As4S5 in P21/m, at 1 GPa by rVV10 -> lowest zone-center optical phonon frequency (negative if imaginary) 31.82 cm-1
orthorhombic Cu2GeTe3 in Imm2, +2% biaxial strain in the (010) plane by PET-MAD-S 1.6 (machine-learned potential) -> lowest zone-center optical phonon frequency (negative if imaginary) 51.08 cm-1
orthorhombic In2ScAlN4 in Cmmm by HSE06 -> lowest zone-center optical phonon frequency (negative if imaginary) 88.92 cm-1
Nb2V3Al in R-3m by PBEsol -> lowest zone-center optical phonon frequency (negative if imaginary) 141.1 cm-1
tetragonal Ga6P3As2Sb in P-4m2 by r²SCAN -> lowest zone-center optical phonon frequency (negative if imaginary) 52.46 cm-1, isotropic average of the lattice thermal conductivity tensor at room temperature 27.73 W/(m·K), lattice thermal conductivity perpendicular to the c axis at room temperature 32.18 W/(m·K), average κ_L at room temperature (isotopically pure) 28.41 W/(m·K)
rhombohedral GaAg2Sr in R-3m, +1.6% uniaxial strain along [1-100], other dimensions held by HSE06 -> lowest zone-center optical phonon frequency (negative if imaginary) 42.84 cm-1
trigonal Al2Ga3InP6 in P3m1 by r²SCAN -> lowest zone-center optical phonon frequency (negative if imaginary) 46.41 cm-1, isotropic average of the lattice thermal conductivity tensor at room temperature 37.21 W/(m·K), lattice thermal conductivity perpendicular to the c axis at room temperature 45.52 W/(m·K), average κ_L at room temperature (isotopically pure) 37.99 W/(m·K)
tetragonal CdMgSi2P4 in I-4 by PET-MAD-S 1.6 (machine-learned potential) -> lowest zone-center optical phonon frequency (negative if imaginary) 94.03 cm-1, isotropic average of the lattice thermal conductivity tensor at room temperature 12.77 W/(m·K), lattice thermal conductivity perpendicular to the c axis at room temperature 13.27 W/(m·K), κ_L along the c axis at room temperature 11.77 W/(m·K), average κ_L at room temperature (isotopically pure) 13.11 W/(m·K)
tetragonal Sn3CuBa in I4mm by HSE06 -> lowest zone-center optical phonon frequency (negative if imaginary) 65.16 cm-1
PtBiTe in Pmn21 by MACE-MPA-0 (machine-learned potential) -> lowest zone-center optical phonon frequency (negative if imaginary) 43.94 cm-1
trigonal AcF2I in P-3m1, -2.4% uniaxial strain along [1-100], other dimensions held by HSE06+D3(BJ) -> lowest zone-center optical phonon frequency (negative if imaginary) 37.20 cm-1
cubic VHfF6 in Fm-3m by SevenNet-l3i5 (machine-learned potential) -> lowest zone-center optical phonon frequency (negative if imaginary) 15.63 cm-1